Calculated properties

TASK gives a tungsten vacancy close to the a-HfO2/ML-WS2 interface (3.1 Å inside the 1L-WS2 from interface 2, site with 6 bonds to S) (remark: one site in one model; includes a wider rearrangement of the stack; not converged with the cell's size; the same calculation in HSE06 missed its lab check) a transition level above valence band of monolayer WS2 (+3/+2) of 0.12 eV.